Calculations on tetragonal Fe₂Pt₃Ni₃ [P4mm, no. 99] with DFT (PBE) yield a net magnetic moment μ of 1.17 μB per atom. With DFT (PBE), we obtain for monoclinic SnReSe₄ [P2/m, no. 10] a net magnetic moment μ of 0.15 μB per atom.